Computed values

Task: estimate the transition-state theory on optB88-vdW//r2SCAN+rVV10 (no better than guessing on published processes) result for the initial uptake of tetrakis(dimethylamido)titanium after the inhibitor bis(dimethylamino)dimethylsilane (100 Pa; a full layer wherever it stays) on bare Ru(0001) versus amorphous SiO2 with 4.1 OH per nm² (precursor at 10 Pa) (remark: r2SCAN+rVV10 missed its lab check on sticking probabilities; first steps on ideal surfaces, not a film's selectivity; one patch of a glass that a learned potential made; the slab has a lower form; this approach missed its lab check on selectivity; uptake on Ru(0001) may be too high; uptake on SiO2 may be too high).
Answer: log10 of the uptake rate on Ru(0001) over that on SiO2 (150 °C) -11.9, log10 of the uptake rate on Ru(0001) over that on SiO2 (250 °C) -10.2 and log10 of the uptake rate on Ru(0001) over that on SiO2 (350 °C) -9.1